DFT results

| crystal | theory | remark | result |
|---|---|---|---|
| amorphous indium gallium magnesium oxide (Ga/(In+Ga+Mg) = 0.16, Mg/(In+Ga+Mg) = 0.13) | r2SCAN+rVV10 | a learned potential made the glass; this method failed its lab check; its conductivities tend to be low | Allen-Feldman thermal conductivity at 600 K 0.897 W m⁻¹ K⁻¹ |
| amorphous AlBaON (40.7 at.% Al, 5 at.% Ba, 31 at.% O and 23.4 at.% N) | r2SCAN+rVV10 | a learned potential made the glass; this method failed its lab check; its conductivities tend to be low | thermal conductivity (Allen-Feldman, 300 K) 1.15 W m⁻¹ K⁻¹; thermal diffusivity α at room temperature 0.515 mm²/s |